First-principles data

We ran HISS on Zr₄TiC₅(110) (#139) (thickness t = 6.9 Å) and found that its density of states N(E) averaged over approximately E_F ± 0.2 eV is 0.064 states/eV per atom.
When a neutral selenium-site vacancy (V_Se) (site 2 of 4) in Ta₂NbMoSe₈ (#187) (supercell size: 36 atoms) is calculated with r²SCAN, the density of states N(E) averaged over approximately E_F ± 0.4 eV is 0.438 states/eV per atom.
We ran r²SCAN on a vanadium atom occupying a zinc lattice site in monoclinic zinc tungsten oxide (on 1 of 4 sublattice sites) and found that its lattice parameter a is 4.675 angstrom, its length of lattice vector b is 5.717 angstrom, its cell length c is 4.955 angstrom, its mean distance between the dopant and its 6 nearest neighbours is 2.070 angstrom and its ΔV_atom/V_atom is 0.006 %.
We ran r²SCAN on WSnS₃Te (#44) and found that its theoretical E_gap is 0.00 eV.
We ran HISS on the (010) surface of InGa2Sb3 (Cmc21) (11.4 Å film) and found that its IP is 5.00 eV.
We ran GGA-PBEsol on a neutral F interstitial in MgZn2Te3 (I-4m2) (30-atom cell, from the pure elements) and found that its formation enthalpy is -2.81 eV.
When Mg₂Cd₂S₃Te (#65) is calculated with r²SCAN, the lattice parameter a is 7.841 angstrom, the length of lattice vector b is 11.08 angstrom and the cell length c is 3.916 angstrom.
We ran GGA-PBEsol on the (001) surface of Ti5NbAl6 (Immm) (11.9 Å film) and found that its γ_surf is 1.79 J/m^2.
When a cadmium atom occupying an aluminum lattice site (Cd_Al) (site 3 of 3) in RuNi₄Al₅ (#123) (on 1 of 20 sublattice sites) is calculated with HSE, the substitution energy E_sub is 1.82 eV.
We ran MACE-MPA-0 (machine-learned potential) on a neutral Se vacancy (site 2 of 3) in Mo3VS5Se3 (P3m1) (36-atom cell, from the pure elements) (remark: doubtful: it includes the strain energy of another functional's geometry) and found that its formation enthalpy is 1.99 eV.
When the (10-10) surface of ZrNi3Zn2 (P-3m1) (7.2 Å film) is calculated with r2SCAN+rVV10, the density of states N(E) averaged over approximately E_F ± 0.2 eV is 0.564 states/eV per atom.
We ran SevenNet-0 (machine-learned potential) on La₂YCu₃O₆ (#12) and found that its formation enthalpy is -2.37 eV atom⁻¹.